RPBE+SOC run on CuAu-ordered GaSb0.5As0.5 in #115, biaxial ε∥ = +1%, (001) plane finished: strain energy per atom = 1.408 meV per atom, average in-plane stress (σxx + σyy)/2 (tensile > 0) = 0.794 GPa
PET-MAD-S 1.6 (machine-learned potential) run on Zr2N2O in #139 finished: mean atomic volume = 17.8 Å^3/atom
SevenNet-l3i5 (machine-learned potential) run on Hf2Nb2Si3Ge in #6 (remark: without LO-TO splitting) finished: highest optical phonon frequency at Γ = 418 cm-1
PBEsol run on Li4YTaO6 in #5 finished: computed band-gap energy = 3.96 eV